Task: estimate the HISS result for Sn5As4P in I4/mmm.
Answer: calculated band gap 0.00 eV

Task: estimate the r²SCAN result for hexagonal MnSe(11-20) in P6<sub>3</sub>/mmc, hexagonal (t<sub>film</sub> = 3.8 Å) (remark: not the ground state).
Answer: calculated band gap 0.00 eV
In experiments on bulk MnSe (NaCl type, Fm-3m), the band gap is 2.5 eV.